Calculated properties

crystal & symmetry & functional & range-separation parameter of the model dielectric function [Å⁻¹] \\
\hline
CsAgTe & P6$_{3}$/mmc, No. 194 & a fit to the RPA's screening (on r2SCAN's bands) & 1.14 \\
HgMoAsPSe$_{2}$ & P3m1, No. 156 & a fit to the RPA's screening (on r2SCAN's bands) & 1.27 \\
V$_{2}$O$_{5}$ & Cc, No. 9 & a fit to the RPA's screening (on r2SCAN's bands) & 1.29 \\
Cs$_{2}$ZnTiO$_{4}$ & I-4, No. 82 & a fit to the RPA's screening (on r2SCAN's bands) & 1.32 \\
Be$_{2}$SeS & P-42c, No. 112 & a fit to the RPA's screening (on r2SCAN's bands) & 1.30 \\
Ti$_{6}$O$_{9}$(BO$_{3}$)N & P-6, No. 174 & a fit to the RPA's screening (on r2SCAN's bands) & 1.41 \\
Cu$_{2}$CdSiSe$_{2}$S$_{2}$ & C2, No. 5 & a fit to the RPA's screening (on r2SCAN's bands) & 1.26 \\
ZnBeO$_{2}$ & I-42d, No. 122 & a fit to the RPA's screening (on r2SCAN's bands) & 1.49 \\